{"compound": "InCrSe2", "space_group": "R-3m", "method": "DFT (r2SCAN)", "heat of formation [eV atom⁻¹]": -0.58}
{"compound": "Ac2ZnMnO6", "space_group": "C2/m", "method": "r2SCAN+U", "me* [mₑ]": 0.89}
{"compound": "CrGeWO6", "space_group": "P4_2nm", "method": "r2SCAN+U", "average Bader volume of Cr [Å³]": 7.7, "average Bader volume of Ge [Å³]": 6.1, "average Bader volume of W [Å³]": 9.6, "average Bader volume of O [Å³]": 11.4}
{"compound": "Cs2Te2O5", "space_group": "Pbca", "method": "DFT (r2SCAN)", "valence-band separation Ev1 − Ev2 [eV]": 0.00}
{"compound": "K8Sb2Te", "space_group": "Immm", "method": "r2SCAN+rVV10", "shortest K–Te bond length [Å]": 3.49, "K–K nearest-neighbor distance [Å]": 3.50, "shortest K–Sb bond length [Å]": 3.55}
{"compound": "CsGdZnTeSe2", "space_group": "Cmcm", "system": "recoil-free γ-ray resonance absorption by gadolinium-155", "method": "r2SCAN+rVV10", "Gd isomer shift relative to the SmPd3 source [mm/s]": 0.53, "Gd quadrupole coupling constant [mm/s]": 4.34, "EFG tensor eigenvalue Vzz for Gd [×10²¹ V/m²]": 9.87, "asymmetry parameter η of the Gd EFG tensor": 0.43}
{"compound": "CrSeS", "space_group": "P-3m1", "method": "r2SCAN+rVV10", "C11 [GPa]": 138, "C12 [GPa]": 37.2, "C13 [GPa]": 12.5, "C33 [GPa]": 36.0, "C44 [GPa]": 7.3, "C14 [GPa]": -0.7}
{"compound": "LiCdSBr", "space_group": "P3m1", "method": "hybrid DFT (HSE06)", "calculated lowest direct bandgap [eV]": 2.96, "calculated E_gap with SO coupling [eV]": 2.94}